Computed values

| Crystal | System | Theory | Remark | Thermodynamic transition level ε(+4/+3) relative to the valence band maximum of amorphous InGa$_3$Zn$_2$O$_8$ [eV] |
|---|---|---|---|---|
| V_O–2H complex near the interface of a-HfO$_2$ on a-InGa$_3$Zn$_2$O$_8$ | 0.7 Å from interface 1 on the amorphous InGa$_3$Zn$_2$O$_8$ side | HISS | one site in one model; one charge is only metastable; the passivant doesn't stay bonded at the defect; includes a wider rearrangement of the stack; the same calculation in HSE06 missed its lab check | 5.30 |